* BeMgP$_{4}$Si$_{2}$ (I$\bar{4}$): PET-OMAD-S (machine-learned potential) enthalpy of formation -0.35 eV/atom
* PbPo$_{2}$Sn (R$\bar{3}$m): r2SCAN enthalpy of formation -0.24 eV/atom
* HfNbSn (I4/mmm): BEEF-vdW (remark: doubtful: it includes the strain energy of another functional's geometry) enthalpy of formation -0.24 eV/atom
* Al$_{5}$C$_{6}$Nb$_{12}$Si (P$\bar{6}$2m): MS0 enthalpy of formation -0.52 eV/atom
* MnNi3 (I4/mmm): PET-OMat-S (machine-learned potential) (remark: not the ground state) enthalpy of formation -0.09 eV/atom
* BaSrCaAg₃O₆ (Cm): LDA (remark: doubtful: it includes the strain energy of another functional's geometry) enthalpy of formation -1.79 eV/atom
* CoLaSi$_{3}$ (I4mm): PET-OMat-S (machine-learned potential) enthalpy of formation -0.68 eV/atom
* AgFeI$_{4}$ (I$\bar{4}$): PBEsol (remark: not the ground state) enthalpy of formation -0.35 eV/atom
* Au$_{3}$CuIn$_{5}$Sn$_{3}$ (Cm): r2SCAN enthalpy of formation -0.17 eV/atom
* As$_{2}$Fe$_{2}$PSb (C2/m): PET-OMat-S (machine-learned potential) enthalpy of formation -0.22 eV/atom
* LaPd2Sn2 (C2/m): TM (remark: doubtful: it includes the strain energy of another functional's geometry) enthalpy of formation -0.84 eV/atom
* c-AsB: LAK (remark: doubtful: it includes the strain energy of another functional's geometry) enthalpy of formation -0.09 eV/atom
* CdMg$_{3}$SeTe$_{3}$ (Amm2): PET-OMAD-S+D3(BJ) (machine-learned potential) enthalpy of formation -0.70 eV/atom
* Na2PtI6 (R-3): r²SCAN+D3(BJ) enthalpy of formation -1.00 eV/atom
* Ir6Al2B (Fm-3m): rMS-RPBEl (remark: doubtful: it includes the strain energy of another functional's geometry) enthalpy of formation -0.40 eV/atom
* Ba6Se3S2 (C2): SOGGA11 enthalpy of formation -1.76 eV/atom
* CoSiV (Pnma): r2SCAN enthalpy of formation -0.56 eV/atom
* RuTe$_{3}$V (R$\bar{3}$): r2SCAN enthalpy of formation -0.35 eV/atom
* Sr3Ca3Ga4P8 (C2): MACE-MPA-0+D3(BJ) (machine-learned potential) enthalpy of formation -0.91 eV/atom
* CrMoN$_{4}$V$_{2}$ (P3m1): LDA (remark: doubtful: it includes the strain energy of another functional's geometry) enthalpy of formation -1.27 eV/atom
* beta-quartz GeO2 (P6222): LAK (remark: doubtful: it includes the strain energy of another functional's geometry) enthalpy of formation -1.80 eV/atom; vs experiment: GeO2 (phase not stated): formation enthalpy = -138.7 kcal/mol (crystalline)
* CuSr$_{2}$ (Pnma): MACE-MPA-0 (machine-learned potential) enthalpy of formation -0.08 eV/atom
* Fe$_{6}$Ge$_{4}$Mg (R$\bar{3}$m): r2SCAN (remark: doubtful) enthalpy of formation -0.04 eV/atom
* TlCuSe (P4/nmm), sheet, 1 layer: rev-vdW-DF2 enthalpy of formation -0.15 eV/atom
* Ni$_{3}$Pt$_{2}$Si$_{2}$ (C2/m): r2SCAN enthalpy of formation -0.52 eV/atom
* Ga$_{2}$In$_{2}$S$_{3}$Se (Cm), two-dimensional structure, layer number N = 1: LDA enthalpy of formation -0.60 eV/atom
* Al$_{4}$FeOs (Pmc2$_{1}$): PBEsol enthalpy of formation -0.36 eV/atom
* Br$_{6}$Ca$_{2}$Pb (C2/m): LDA (remark: doubtful: it includes the strain energy of another functional's geometry) enthalpy of formation -1.99 eV/atom
* AsOSc$_{2}$ (R$\bar{3}$m): PBEsol enthalpy of formation -2.03 eV/atom
* Pt$_{2}$SnSr$_{5}$ (I4/mcm): HSE06 enthalpy of formation -0.74 eV/atom
* Al$_{6}$AuGe$_{4}$La$_{2}$ (R$\bar{3}$m): r²SCAN+SOC (remark: doubtful: it includes the strain energy of another functional's geometry) enthalpy of formation -0.56 eV/atom
* Ni$_{4}$P$_{2}$Yb (P4$_{2}$/mnm): r2SCAN enthalpy of formation -0.82 eV/atom